Relaxed structures from a DFT study of TiO(CH3CH(CH3)O) adsorbed on N/Ti-terminated TiN(100)

They can include metastable forms and reference structures, such as a clean host or a free molecule. Learned potentials proposed many of the starting structures, and made any amorphous part.

A slab (C3H7N48O2Ti49), relaxed in rev-vdW-DF2 with the first 48 atoms held:
109
Lattice="10.7848 0 0 -4.148 9.9552 0 0 0 25" pbc="T T F"
N 0.01 0 6
Ti 2.084 0.415 6
N 4.158 0.83 6
Ti 6.232 1.244 6
N 8.306 1.659 6
Ti -0.405 2.074 6
N 1.669 2.489 6
Ti 3.743 2.904 6
N 5.817 3.318 6
Ti 7.891 3.733 6
N -0.82 4.148 6
Ti 1.254 4.563 6
N 3.328 4.978 6
Ti 5.402 5.392 6
N 7.476 5.807 6
Ti -1.234 6.222 6
N 0.84 6.637 6
Ti 2.914 7.052 6
N 4.988 7.466 6
Ti 7.062 7.881 6
N -1.649 8.296 6
Ti 0.425 8.711 6
N 2.499 9.126 6
Ti 4.573 9.54 6
Ti 0.01 0 8.115
N 2.084 0.415 8.115
Ti 4.158 0.83 8.115
N 6.232 1.244 8.115
Ti 8.306 1.659 8.115
N -0.405 2.074 8.115
Ti 1.669 2.489 8.115
N 3.743 2.904 8.115
Ti 5.817 3.318 8.115
N 7.891 3.733 8.115
Ti -0.82 4.148 8.115
N 1.254 4.563 8.115
Ti 3.328 4.978 8.115
N 5.402 5.392 8.115
Ti 7.476 5.807 8.115
N -1.234 6.222 8.115
Ti 0.84 6.637 8.115
N 2.914 7.052 8.115
Ti 4.988 7.466 8.115
N 7.062 7.881 8.115
Ti -1.649 8.296 8.115
N 0.425 8.711 8.115
Ti 2.499 9.126 8.115
N 4.573 9.54 8.115
N 0.011 0 10.245
N 4.157 0.83 10.243
Ti 6.221 1.241 10.219
N 8.31 1.662 10.24
Ti -0.37 2.064 10.221
Ti 3.716 2.885 10.223
N 5.814 3.319 10.239
Ti 7.897 3.733 10.209
N -0.82 4.148 10.241
Ti 1.257 4.537 10.215
N 3.328 4.977 10.24
Ti 5.403 5.394 10.212
N 7.477 5.808 10.237
Ti -1.238 6.246 10.234
N 0.84 6.635 10.241
Ti 2.908 7.054 10.211
N 4.987 7.466 10.239
Ti 7.076 7.895 10.226
Ti 0.401 8.725 10.229
N 2.496 9.123 10.239
Ti 4.581 9.543 10.221
Ti 2.085 0.418 10.294
N 1.668 2.488 10.286
N -1.649 8.3 10.254
Ti 8.289 1.673 12.227
Ti 5.83 3.341 12.226
Ti -0.84 4.155 12.229
Ti 3.342 4.982 12.231
Ti 7.461 5.8 12.229
Ti 0.858 6.639 12.228
Ti 4.977 7.447 12.229
Ti 2.512 9.114 12.231
Ti 4.26 0.854 12.288
N -0.433 2.084 12.339
N 3.767 2.928 12.341
Ti -1.626 8.199 12.349
Ti 6.546 9.932 12.281
N 2.089 0.4 12.352
N 6.246 1.252 12.395
N 7.89 3.733 12.378
N 1.254 4.579 12.383
N 5.401 5.392 12.382
N -1.233 6.2 12.392
N 2.914 7.051 12.38
N 7.04 7.863 12.358
N 0.448 8.703 12.359
N 4.561 9.537 12.395
Ti 1.643 2.587 12.518
Ti 2.123 0.429 14.224
O 1.714 2.185 14.387
O -1.759 8.475 14.539
H -0.118 6.39 14.932
H -2.588 6.632 14.913
C -1.973 7.395 15.44
C -0.641 6.764 15.826
H 0.001 7.506 16.323
H 7.076 8.338 16.331
H -0.792 5.912 16.506
C -2.757 7.888 16.65
H -2.174 8.645 17.2
H 7.808 7.061 17.341

A slab (C3H7N48O2Ti49), relaxed in rev-vdW-DF2 with the first 48 atoms held:
109
Lattice="10.7848 0 0 -4.148 9.9552 0 0 0 25" pbc="T T F"
N 0.01 0 6
Ti 2.084 0.415 6
N 4.158 0.83 6
Ti 6.232 1.244 6
N 8.306 1.659 6
Ti -0.405 2.074 6
N 1.669 2.489 6
Ti 3.743 2.904 6
N 5.817 3.318 6
Ti 7.891 3.733 6
N -0.82 4.148 6
Ti 1.254 4.563 6
N 3.328 4.978 6
Ti 5.402 5.392 6
N 7.476 5.807 6
Ti -1.234 6.222 6
N 0.84 6.637 6
Ti 2.914 7.052 6
N 4.988 7.466 6
Ti 7.062 7.881 6
N -1.649 8.296 6
Ti 0.425 8.711 6
N 2.499 9.126 6
Ti 4.573 9.54 6
Ti 0.01 0 8.115
N 2.084 0.415 8.115
Ti 4.158 0.83 8.115
N 6.232 1.244 8.115
Ti 8.306 1.659 8.115
N -0.405 2.074 8.115
Ti 1.669 2.489 8.115
N 3.743 2.904 8.115
Ti 5.817 3.318 8.115
N 7.891 3.733 8.115
Ti -0.82 4.148 8.115
N 1.254 4.563 8.115
Ti 3.328 4.978 8.115
N 5.402 5.392 8.115
Ti 7.476 5.807 8.115
N -1.234 6.222 8.115
Ti 0.84 6.637 8.115
N 2.914 7.052 8.115
Ti 4.988 7.466 8.115
N 7.062 7.881 8.115
Ti -1.649 8.296 8.115
N 0.425 8.711 8.115
Ti 2.499 9.126 8.115
N 4.573 9.54 8.115
N 0.009 0 10.245
Ti 2.076 0.412 10.221
N 4.16 0.832 10.239
Ti 6.255 1.231 10.228
Ti -0.42 2.06 10.227
N 1.669 2.489 10.239
Ti 3.749 2.901 10.211
N 5.817 3.32 10.241
Ti 7.895 3.708 10.235
N -0.82 4.147 10.237
Ti 1.253 4.561 10.212
N 3.329 4.978 10.24
Ti 5.399 5.418 10.215
N 7.476 5.807 10.241
Ti -1.241 6.222 10.208
N 0.842 6.636 10.239
Ti 2.941 7.069 10.222
Ti 7.027 7.891 10.221
N -1.653 8.293 10.24
Ti 0.436 8.714 10.219
N 2.5 9.125 10.242
N 8.306 1.655 10.255
N 4.989 7.467 10.286
Ti 4.572 9.537 10.294
Ti 4.144 0.841 12.231
Ti 1.679 2.508 12.229
Ti 5.798 3.317 12.228
Ti -0.805 4.155 12.229
Ti 3.314 4.973 12.231
Ti 7.497 5.8 12.229
Ti 0.827 6.614 12.226
Ti -1.633 8.283 12.227
Ti 0.11 0.023 12.283
Ti 8.282 1.756 12.35
N 2.89 7.027 12.34
N 7.089 7.871 12.34
Ti 2.396 9.101 12.287
N 2.095 0.418 12.395
N 6.208 1.252 12.356
N -0.383 2.093 12.359
N 3.742 2.904 12.38
N 7.89 3.755 12.393
N 1.256 4.563 12.382
N 5.403 5.376 12.382
N -1.233 6.222 12.378
N 0.411 8.703 12.395
N 4.568 9.555 12.352
Ti 5.012 7.367 12.518
Ti 4.542 9.526 14.224
O 4.938 7.767 14.387
O 8.383 1.472 14.541
H 6.612 3.48 14.855
H 9.079 3.348 15.01
C 8.47 2.542 15.475
C 7.081 3.093 15.774
H 6.439 2.302 16.188
H -0.608 1.662 16.479
H 7.134 3.924 16.493
C 9.183 2.06 16.732
H 8.597 1.263 17.22
H 9.31 2.88 17.454

A slab (C3H7N48O2Ti49), relaxed in rev-vdW-DF2 with the first 48 atoms held:
109
Lattice="10.7848 0 0 -4.148 9.9552 0 0 0 25" pbc="T T F"
N 0.01 0 6
Ti 2.084 0.415 6
N 4.158 0.83 6
Ti 6.232 1.244 6
N 8.306 1.659 6
Ti -0.405 2.074 6
N 1.669 2.489 6
Ti 3.743 2.904 6
N 5.817 3.318 6
Ti 7.891 3.733 6
N -0.82 4.148 6
Ti 1.254 4.563 6
N 3.328 4.978 6
Ti 5.402 5.392 6
N 7.476 5.807 6
Ti -1.234 6.222 6
N 0.84 6.637 6
Ti 2.914 7.052 6
N 4.988 7.466 6
Ti 7.062 7.881 6
N -1.649 8.296 6
Ti 0.425 8.711 6
N 2.499 9.126 6
Ti 4.573 9.54 6
Ti 0.01 0 8.115
N 2.084 0.415 8.115
Ti 4.158 0.83 8.115
N 6.232 1.244 8.115
Ti 8.306 1.659 8.115
N -0.405 2.074 8.115
Ti 1.669 2.489 8.115
N 3.743 2.904 8.115
Ti 5.817 3.318 8.115
N 7.891 3.733 8.115
Ti -0.82 4.148 8.115
N 1.254 4.563 8.115
Ti 3.328 4.978 8.115
N 5.402 5.392 8.115
Ti 7.476 5.807 8.115
N -1.234 6.222 8.115
Ti 0.84 6.637 8.115
N 2.914 7.052 8.115
Ti 4.988 7.466 8.115
N 7.062 7.881 8.115
Ti -1.649 8.296 8.115
N 0.425 8.711 8.115
Ti 2.499 9.126 8.115
N 4.573 9.54 8.115
N 0.01 0 10.239
Ti 2.083 0.413 10.212
N 4.156 0.832 10.239
Ti 6.231 1.256 10.219
N 8.307 1.662 10.239
Ti -0.409 2.078 10.211
N 1.669 2.49 10.24
Ti 3.749 2.935 10.222
N 5.817 3.319 10.242
Ti 7.87 3.75 10.228
N -0.818 4.148 10.24
Ti 1.279 4.57 10.215
Ti -1.259 6.215 10.235
N 0.839 6.636 10.241
Ti 2.937 7.023 10.222
N 4.988 7.465 10.245
Ti 7.054 7.861 10.227
N -1.65 8.295 10.238
Ti 0.428 8.705 10.208
N 2.498 9.12 10.24
Ti 4.574 9.531 10.221
N 3.329 4.979 10.286
Ti 5.4 5.391 10.295
N 7.473 5.805 10.255
Ti 0.024 0.016 12.229
Ti 4.142 0.809 12.226
Ti 8.322 1.651 12.23
Ti 1.67 2.474 12.231
Ti -0.814 4.13 12.228
Ti 0.825 6.653 12.229
Ti -1.649 8.312 12.229
Ti 2.48 9.136 12.227
N 3.73 2.872 12.34
Ti 5.834 3.215 12.286
N 2.893 7.073 12.339
Ti 4.971 7.568 12.284
N 2.083 0.416 12.382
N 6.231 1.228 12.395
N -0.405 2.073 12.38
N 7.906 3.713 12.354
N 1.239 4.557 12.382
N 5.418 5.394 12.352
Ti 7.575 5.822 12.351
N -1.213 6.229 12.394
N 7.071 7.908 12.36
N 0.424 8.712 12.378
N 4.571 9.552 12.395
Ti 3.227 4.962 12.518
Ti 5.4 5.367 14.224
O 3.625 5.045 14.388
O 7.279 5.784 14.542
H -0.997 4.801 14.803
H -1.978 7.054 15.068
C -2.525 6.185 15.492
C -1.531 5.055 15.733
H 8.73 4.156 16.091
H -0.773 5.348 16.474
H 6.85 7.43 16.569
C 7.568 6.623 16.778
H 7.026 5.774 17.226
H -2.487 6.988 17.515

A slab (C3H7N48O2Ti49), relaxed in rev-vdW-DF2 with the first 48 atoms held:
109
Lattice="10.7848 0 0 -4.148 9.9552 0 0 0 25" pbc="T T F"
N 0.01 0 6
Ti 2.084 0.415 6
N 4.158 0.83 6
Ti 6.232 1.244 6
N 8.306 1.659 6
Ti -0.405 2.074 6
N 1.669 2.489 6
Ti 3.743 2.904 6
N 5.817 3.318 6
Ti 7.891 3.733 6
N -0.82 4.148 6
Ti 1.254 4.563 6
N 3.328 4.978 6
Ti 5.402 5.392 6
N 7.476 5.807 6
Ti -1.234 6.222 6
N 0.84 6.637 6
Ti 2.914 7.052 6
N 4.988 7.466 6
Ti 7.062 7.881 6
N -1.649 8.296 6
Ti 0.425 8.711 6
N 2.499 9.126 6
Ti 4.573 9.54 6
Ti 0.01 0 8.115
N 2.084 0.415 8.115
Ti 4.158 0.83 8.115
N 6.232 1.244 8.115
Ti 8.306 1.659 8.115
N -0.405 2.074 8.115
Ti 1.669 2.489 8.115
N 3.743 2.904 8.115
Ti 5.817 3.318 8.115
N 7.891 3.733 8.115
Ti -0.82 4.148 8.115
N 1.254 4.563 8.115
Ti 3.328 4.978 8.115
N 5.402 5.392 8.115
Ti 7.476 5.807 8.115
N -1.234 6.222 8.115
Ti 0.84 6.637 8.115
N 2.914 7.052 8.115
Ti 4.988 7.466 8.115
N 7.062 7.881 8.115
Ti -1.649 8.296 8.115
N 0.425 8.711 8.115
Ti 2.499 9.126 8.115
N 4.573 9.54 8.115
N 0.01 0.002 10.237
Ti 2.08 0.441 10.236
N 4.159 0.828 10.24
Ti 6.226 1.247 10.212
N 8.306 1.659 10.239
Ti -0.388 2.089 10.229
Ti 3.719 2.915 10.229
N 5.815 3.317 10.239
Ti 7.9 3.736 10.221
N -0.819 4.148 10.245
N 3.327 4.977 10.244
Ti 5.391 5.389 10.219
N 7.48 5.811 10.24
Ti -1.199 6.211 10.221
Ti 2.886 7.035 10.222
N 4.985 7.467 10.239
Ti 7.067 7.882 10.209
N -1.649 8.296 10.238
Ti 0.428 8.686 10.216
N 2.498 9.126 10.241
Ti 4.575 9.542 10.213
N 1.669 2.493 10.258
Ti 1.254 4.564 10.297
N 0.839 6.636 10.285
Ti 4.178 0.832 12.231
Ti 8.296 1.641 12.229
Ti 5.831 3.308 12.229
Ti 7.458 5.82 12.227
Ti 5 7.489 12.226
Ti -1.669 8.301 12.225
Ti 2.513 9.132 12.231
Ti 6.631 9.95 12.232
Ti -0.921 4.126 12.286
Ti 3.429 5.001 12.284
N -1.263 6.233 12.338
N 2.937 7.076 12.34
N 2.087 0.39 12.383
N 6.233 1.245 12.381
N -0.426 2.057 12.359
Ti 1.69 2.386 12.359
N 3.766 2.897 12.356
N 7.878 3.73 12.396
N 1.257 4.547 12.352
N 5.415 5.4 12.395
N 7.06 7.881 12.378
N 0.424 8.728 12.382
N 4.571 9.541 12.383
Ti 0.817 6.739 12.518
Ti 1.25 4.574 14.221
O 0.897 6.345 14.387
O 1.639 2.698 14.574
H 3.375 0.504 14.713
H 0.926 0.023 14.762
H 4.021 2.007 15.46
C 0.802 0.68 15.64
H -0.204 1.123 15.621
C 3.283 1.199 15.566
C 1.869 1.77 15.636
H 0.894 0.05 16.538
H 3.516 0.624 16.475
H 1.78 2.339 16.584

A slab (C3H7N48O2Ti49), relaxed in rev-vdW-DF2 with the first 48 atoms held:
109
Lattice="10.7848 0 0 -4.148 9.9552 0 0 0 25" pbc="T T F"
N 0.01 0 6
Ti 2.084 0.415 6
N 4.158 0.83 6
Ti 6.232 1.244 6
N 8.306 1.659 6
Ti -0.405 2.074 6
N 1.669 2.489 6
Ti 3.743 2.904 6
N 5.817 3.318 6
Ti 7.891 3.733 6
N -0.82 4.148 6
Ti 1.254 4.563 6
N 3.328 4.978 6
Ti 5.402 5.392 6
N 7.476 5.807 6
Ti -1.234 6.222 6
N 0.84 6.637 6
Ti 2.914 7.052 6
N 4.988 7.466 6
Ti 7.062 7.881 6
N -1.649 8.296 6
Ti 0.425 8.711 6
N 2.499 9.126 6
Ti 4.573 9.54 6
Ti 0.01 0 8.115
N 2.084 0.415 8.115
Ti 4.158 0.83 8.115
N 6.232 1.244 8.115
Ti 8.306 1.659 8.115
N -0.405 2.074 8.115
Ti 1.669 2.489 8.115
N 3.743 2.904 8.115
Ti 5.817 3.318 8.115
N 7.891 3.733 8.115
Ti -0.82 4.148 8.115
N 1.254 4.563 8.115
Ti 3.328 4.978 8.115
N 5.402 5.392 8.115
Ti 7.476 5.807 8.115
N -1.234 6.222 8.115
Ti 0.84 6.637 8.115
N 2.914 7.052 8.115
Ti 4.988 7.466 8.115
N 7.062 7.881 8.115
Ti -1.649 8.296 8.115
N 0.425 8.711 8.115
Ti 2.499 9.126 8.115
N 4.573 9.54 8.115
N 0.012 0 10.241
Ti 2.108 0.421 10.216
Ti -0.431 2.068 10.236
N 1.669 2.489 10.238
Ti 3.767 2.875 10.221
N 5.817 3.318 10.245
Ti 7.884 3.712 10.229
N -0.821 4.147 10.236
Ti 1.256 4.557 10.209
N 3.327 4.973 10.24
Ti 5.403 5.383 10.221
N 7.477 5.808 10.239
Ti -1.235 6.219 10.213
N 0.838 6.639 10.239
Ti 2.912 7.063 10.219
N 4.988 7.469 10.239
Ti 7.057 7.886 10.211
N -1.65 8.296 10.241
Ti 0.43 8.742 10.222
N 2.498 9.127 10.244
Ti 4.553 9.558 10.229
N 4.158 0.831 10.285
Ti 6.231 1.244 10.297
N 8.302 1.658 10.258
Ti 1.657 2.505 12.224
Ti -0.821 4.164 12.233
Ti 3.309 4.989 12.227
Ti 7.489 5.824 12.229
Ti 0.824 6.617 12.226
Ti 5.003 7.458 12.229
Ti -1.649 8.28 12.231
Ti -4.132 9.936 12.231
N 3.722 2.926 12.338
Ti 5.798 3.421 12.285
N 0.412 8.68 12.34
Ti 2.516 9.024 12.285
N 2.068 0.409 12.382
N 6.247 1.248 12.351
Ti 8.408 1.68 12.359
N -0.38 2.08 12.382
N 7.899 3.76 12.357
N 1.254 4.564 12.378
N 5.4 5.406 12.396
N -1.236 6.224 12.383
N 2.912 7.037 12.395
N 7.061 7.88 12.381
N 4.588 9.522 12.357
Ti 4.055 0.811 12.518
Ti 6.22 1.24 14.221
O 4.45 0.89 14.387
O 8.099 1.619 14.573
H 0 0.896 14.742
H -0.498 3.341 14.728
H 8.804 3.976 15.522
C 10.12 0.746 15.61
C 9.034 1.818 15.635
C -1.175 3.231 15.593
H 5.524 9.699 15.557
H -0.038 0.807 16.512
H -0.583 3.436 16.498
H 8.47 1.71 16.584
